DFT results

crystal  symmetry  method  remark  ΔE_mix vs. Cc Ge2COS and Cc Si2COS [meV/atom]
SiGe3C2O2S2  P1  PBE  -  -11.20
SiGeCOS  #9  PW91  doubtful: it includes the strain energy of another functional's geometry  12.28